Calculated properties

Crystal & System & Method & Remark & Result \\
\hline
β2 phase of the otherwise clean GaAs(001)-(2×4) surface & reaction C2H5* + H* → C2H6(g) (recombinative desorption) at a threefold atom at the trench's edge and the dimer atom that it bears (Ga-C2H5 and As-H), surface supercell of 2.55 nm² & HSE06-D3(BJ)//r²SCAN+rVV10 & r2SCAN+rVV10 missed its lab check on barriers; a higher saddle may lie on the way; the surface rearranged as it relaxed & activation barrier 1.79 eV; reverse reaction barrier relative to the adsorbed product state 2.00 eV \\
α-cristobalite SiO$_2$(101) terminated by 4.9 non-geminal single silanol groups per nm² & reaction O-Co(C5H5)* + N2H4 → O-Co(NHNH2)* + CpH (co-reactant's ligand exchange; following O-H* + CoCp2 → O-Co(C5H5)* + CpH; the grafted Co is bonded to one O and one OH of the surface), surface supercell of 1.63 nm² & r²SCAN+rVV10 & this method missed its lab check on barriers; a lower path may exist; a spin crossing wasn't calculated; the reference surface isn't in its lowest form & E$_a$ from the adsorbed state 1.54 eV; reverse reaction barrier relative to the adsorbed product state 0.63 eV \\
Si(100)-2×1 with the dangling bond of every dimer atom saturated by one H & etch step (*Si)2(*SiH)Si• + HCl(g) → (*Si)2(*SiH)SiCl + H(g) (the dangling bond taking Cl from HCl), in-plane cell area of 1.18 nm² & HSE06-D3(BJ)//r²SCAN+rVV10 with a CCSD(T) cluster correction & this method missed its lab check on barriers; semilocal DFT tends to lower or remove radicals' barriers & E$_a$ (from the adsorbed state) 1.03 eV; E$_{TS}$ (relative to separated reactants) 0.87 eV; activation energy of the reverse reaction starting from the adsorbed products 0.54 eV; overall reaction barrier, taken as the greatest climb from any state to a later one on the energy profile including desorption 1.03 eV \\
otherwise adsorbate-free GaN(10$\bar{1}$0) surface & reaction CH3* + H* → CH4(g) (recombinative desorption) at two top atoms that face each other across a trough (Ga-CH3 and N-H), surface supercell of 1.32 nm² & HSE06-D3(BJ)//r²SCAN+rVV10 & r2SCAN+rVV10 missed its lab check on barriers & activation barrier 1.58 eV; reverse reaction barrier relative to the adsorbed product state 0.70 eV \\
Cl/Ge(111) & reaction BH3(g) + Cl* → BH2* + HCl(g) (exchange with a surface group; the two bonds swap partners) at a surface Ge atom, surface supercell of 1.25 nm² & HSE06-D3(BJ)//r²SCAN+rVV10 with a CCSD(T) cluster correction & not checked against measurements & E$_a$ from the adsorbed state 2.30 eV; TS energy vs. separated reactants 2.16 eV; reverse reaction barrier relative to the adsorbed product state 1.90 eV; energetic span of the reaction path, desorption included (largest rise from any state to a later one) 2.30 eV \\
adsorbate-free β-Ga$_2$O$_3$(010) & etch step Cl2(g) → Cl (on 1 O) + Cl (on 2 Ga), with the surface's O-Ga formed (Cl2 breaking its Cl-Cl bond), in-plane cell area of 1.37 nm² & rev-vdW-DF2//r²SCAN+rVV10 & not checked against measurements; the surface is metastable, as it has a lower form & E$_a$ (from the adsorbed state) 0.09 eV; E$_{TS}$ (relative to separated reactants) -0.71 eV; reverse barrier height 0.69 eV \\
hydroxylated m-ZrO$_2$($\bar{1}$11) surface with 4.5 nm⁻² of bridging OH & reaction O-H* + Zr(OMe)4 → O-Zr(OMe)3* + MeOH (first ligand exchange), simulation cell of area 1.33 nm² & RPBE//r²SCAN+rVV10 & r2SCAN+rVV10 missed its lab check on barriers & activation energy E$_a$ measured from the adsorbed state 0.40 eV; energy of the transition state with respect to the infinitely separated reactants -0.86 eV; reverse barrier height measured from the adsorbed product state 0.16 eV; overall barrier for reaction and desorption, taken as the largest uphill energy difference from any earlier to any later state 0.40 eV \\
clean Ta(110) & reaction C5H5* + H* → CpH (ligand's removal by adsorbed hydrogen; following CpH → C5H5* + H*), surface supercell of 1.23 nm² & RPBE//r²SCAN+rVV10 & not checked against measurements & activation barrier 1.04 eV; reverse reaction barrier relative to the adsorbed product state 0.15 eV; energetic span of the reaction path, desorption included (largest rise from any state to a later one) 2.53 eV \\
ScF$_3$(100) surface at its five-coordinated site & ligand transfer F* + SiCl(CH3)3 → Cl* + SiF(CH3)3, which hands Cl to a top Sc atom (originally bonded to 5 F), cell area 1.62 nm² & HSE06-D3(BJ)//r²SCAN+rVV10 & r2SCAN+rVV10 missed its lab check on barriers & E$_a$ from the adsorbed state 0.81 eV; E$_{TS}$ relative to the separated reactants -0.27 eV; activation energy of the reverse reaction, measured from the adsorbed products 0.92 eV \\
uncovered monoclinic HfO$_2$ ($\bar{1}$11) & ligand transfer O* + Hacnac → O-H* + acnac* (acnac = 4-iminopent-2-en-2-olate), which hands acnac to a top Hf atom (originally bonded to 6 O), cell area 1.31 nm² & r²SCAN+rVV10 & not checked against measurements; the barrier may be largely the molecule's release from another site & E$_a$ from the adsorbed state 0.40 eV; E$_{TS}$ relative to the separated reactants -1.82 eV; activation energy of the reverse reaction 0.47 eV \\
adsorbate-free anatase TiO$_2$(001) & etch step *TiF3 + HF(g) → *TiF3-F + H (on 1 OH) (HF splitting its H-F bond; once the site has reacted with 3 HF), cell area 1.28 nm² & RPBE//r²SCAN+rVV10 & not checked against measurements; the surface is metastable, as it has a lower form & E$_a$ from the adsorbed state 0.19 eV; E$_{TS}$ relative to the separated reactants 0.03 eV; activation energy of the reverse reaction 0.18 eV \\
clean GaP(001)-2×4 with mixed dimers & reaction PH2C(CH3)3(g) → PHC(CH3)3* + H* (dissociative adsorption; PHC(CH3)3 goes to the Ga atom and H to the P atom) at the two atoms of one dimer (bare Ga and bare P), simulation cell of area 2.36 nm² & RPBE//r²SCAN+rVV10 & r2SCAN+rVV10 missed its lab check on barriers & activation energy E$_a$ measured from the adsorbed state 0.90 eV; energy of the transition state with respect to the infinitely separated reactants 0.53 eV; activation barrier for the reverse reaction 0.84 eV \\
β-Si$_3$N$_4$(0001) (NH$_2$: 6.0 nm⁻², NH: 6.0 nm⁻²) & etch step (*N)2(*NH)Si(CF3) + HCl(g) → (*N)2(*NH)SiCl + CHF3(g) (HCl replacing CF3), in-plane cell area of 1.50 nm² & HSE06-D3(BJ)//r²SCAN+rVV10 with a CCSD(T) cluster correction & r2SCAN+rVV10 missed its lab check on barriers; a higher saddle may lie on the way; a proton is already shared or passed in the adsorbed state & E$_a$ (from the adsorbed state) 3.32 eV \\
Al$_3$O$_3$N glass & reaction Al-N + NH3 → Al-NH2 + H-N of one molecule with one Al-N bond, local geometry of one 2.04 Å bond selected for an energetically low transition state: target Al linked to 1 O and 3 N, outgoing N to 4 Al with back bonds at 107°, 110° and 112° to the reacting bond & r²SCAN+rVV10 & barely checked against measurements; a learned potential made the glass; other bonds change too; probably about 0.2 eV too low, to judge by coupled cluster on molecules; the search is unsure in glasses with a metal; includes the molecule's move from another atom, where it may react more easily; next to no barrier is left with zero-point energy & barrier to reaction from the molecule's energetically most favourable state beside the bond 0.05 eV \\
chlorinated α-Al2O3(0001), with 5.1 terminal Cl and 5.1 bridging OH per nm² & reaction O-H* + SiH2(NEt2)2 → O-SiH2(NEt2)* + HNEt2 (first ligand exchange), 1.37 nm² cell & RPBE//r²SCAN+rVV10 & r2SCAN+rVV10 missed its lab check on barriers & reaction barrier, largest energy increase from a minimum to a saddle 3.74 eV; TS energy vs. separated reactants 3.19 eV; E$_a$,rev (largest minimum-to-saddle rise) 3.95 eV \\
bare (111)-oriented bixbyite Y$_2$O$_3$ surface & etch step CH2F2(g) → CH2F (on 1 O and 1 Y) + F (on 3 Y) (CH2F2 breaking its C-F bond), in-plane cell area of 1.94 nm² & rev-vdW-DF2//r²SCAN+rVV10 & not checked against measurements & E$_a$ (from the adsorbed state) 1.42 eV; E$_{TS}$ (relative to separated reactants) 0.65 eV; reverse barrier height 3.79 eV \\
clean InSb(110) & reaction H2O(g) → OH* + H* (dissociative adsorption; OH goes to the In atom and H to the Sb atom) at two bonded surface atoms (bare In and bare Sb), 1.80 nm² cell & rev-vdW-DF2//r²SCAN+rVV10 & r2SCAN+rVV10 missed its lab check on barriers & E$_a$ from the adsorbed state 1.52 eV; TS energy vs. separated reactants 0.90 eV; activation energy of the reverse reaction 0.46 eV \\
clean, dimer-reconstructed Si$_{0.5}$Ge$_{0.5}$(100) with buckled dimers in a p(2×2) cell & etch step (*Ge)(*GeF)(*Si)SiF → (*Ge)(*Si)SiF2 + *Ge (F moving from its neighbour; once the site has reacted with 1 F2), in-plane cell area of 1.22 nm² & HSE06-D3(BJ)//r²SCAN+rVV10 & r2SCAN+rVV10 missed its lab check on barriers; one random arrangement of the alloy & energy barrier 1.22 eV; reverse barrier height 1.09 eV \\
otherwise adsorbate-free InN(10$\bar{1}$0) surface & reaction H* + H* → H2(g) (recombinative desorption) at two bonded surface atoms (In-H and N-H), surface supercell of 1.61 nm² & RPBE//r²SCAN+rVV10 & r2SCAN+rVV10 missed its lab check on barriers & activation barrier 2.35 eV; reverse reaction barrier relative to the adsorbed product state 0.69 eV \\
bare Pt(111) & reaction ZnEt* → Zn* + Et* (further dissociation; following ZnEt2 → ZnEt* + Et*; the grafted Zn is bonded to three Pt of the surface), 1.07 nm² cell & RPBE//r²SCAN+rVV10 & not checked against measurements; its electronic state is in doubt & activation barrier 1.05 eV; activation energy of the reverse reaction 0.70 eV \\
(10$\bar{1}$0)-oriented AlN functionalized with a single NH$_2$ at every surface Al site and a single H at every surface N site & reaction N-H* + BCl3 → N-BCl2* + HCl (first ligand exchange), simulation cell of area 0.93 nm² & HSE06-D3(BJ)//r²SCAN+rVV10 & r2SCAN+rVV10 missed its lab check on barriers & activation energy E$_a$ measured from the adsorbed state 0.30 eV; energy of the transition state with respect to the infinitely separated reactants -1.59 eV; E$_b$,rev from an intermediate state 0.24 eV \\